{"compound": "CsNa2BO3", "space_group": "Pmmn", "method": "GGA-PBE", "ΔH_f [eV per atom]": -1.93}
{"compound": "YTaBr4Cl4", "space_group": "No. 3", "method": "SevenNet-l3i5+D3(BJ) (machine-learned potential)", "ΔH_f [eV per atom]": -1.63}
{"compound": "Pt2Si", "space_group": "I4/mmm", "measured": "formation enthalpy -213.4 kJ/mol", "method": "rev-vdW-DF2", "ΔH_f [eV per atom]": -0.61}
{"compound": "H5P3O10", "space_group": "No. 2", "method": "rev-vdW-DF2", "ΔH_f [eV per atom]": -1.69}
{"compound": "Nb2CN", "space_group": "No. 156", "method": "PET-MAD-S 1.6 (machine-learned potential)", "ΔH_f [eV per atom]": -0.53}
{"compound": "titanium tantalum silicide (TiTaSi2)", "space_group": "No. 187", "method": "PET-OMAD-S (machine-learned potential)", "ΔH_f [eV per atom]": -0.47}
{"compound": "ZnSnAsP", "space_group": "Cc", "method": "PET-MAD-S 1.6+D3(BJ) (machine-learned potential)", "ΔH_f [eV per atom]": -0.27}
{"compound": "HfZrTi2Nb2N6", "space_group": "C2", "method": "GGA-PBEsol", "ΔH_f [eV per atom]": -1.71}